First-principles data

| Compound | Symmetry | System | Theory | Remark | Result |
|---|---|---|---|---|---|
| ZrTiS6 | Pm | - | SCAN+rVV10 | - | energy of formation -1.3 eV per atom |
| Ti4Al3 | P6/mmm | - | LDA | - | volume 15 Å³ per atom |
| Li2Mg2AsP | P-4m2, no. 115 | 2 + 2 superlattice | PBEsol | - | volume 19 Å³ per atom |
| ordered Ta2Al0.5Ga0.5 | I422, no. 97 | - | r2SCAN | - | density 13.44 g/cm³; mean distance to the nearest neighbour 2.649 Å; lattice constant a 6.309 Å; lattice constant c 5.094 Å; mean distance from the Ga site to its 10 nearest neighbours 2.669 Å |
| MgZrPdZn intermetallic | F-43m, no. 216 | - | r2SCAN | - | volume 17 Å³ per atom |
| Co2InGe2 | C2/m | - | HISS | - | calculated band gap 0.0 eV |
| In2Ga5As7 (indium gallium arsenide) | R3m, no. 160 | on the lattice of In2Ga5P7 | PBEsol | - | calculated band gap 0.4 eV |
| Cu2B2STe3 | C2 | - | r2SCAN | - | density 5.989 g/cm³; mean distance to the nearest neighbour 2.166 Å; lattice constant a 11.45 Å; lattice constant b 5.601 Å; lattice constant c 5.438 Å; β of the conventional cell 116.4 ° |
| HfTeH2 | R-3m | - | r2SCAN+D3(BJ) | - | density 8.808 g/cm³; mean distance to the nearest neighbour 2.256 Å; lattice constant a 3.572 Å; lattice constant c 31.54 Å; mean distance from the Te site to its 7 nearest neighbours 2.918 Å |
| CuInSSe | Cc, no. 9 | - | HSE06 | - | highest zone-centre vibration of the computed cell 312.3 cm⁻¹ |
| Ca2ScNbO6 (calcium scandium niobium oxide) | R-3, no. 148 | - | LDA | doubtful: it includes the strain energy of another functional's geometry | energy of formation -3.5 eV per atom |
| InB4P2Sb3 | R3m, no. 160 | at 4 GPa | r2SCAN | - | lowest optical phonon at the zone centre (negative if imaginary) 48.72 cm⁻¹ |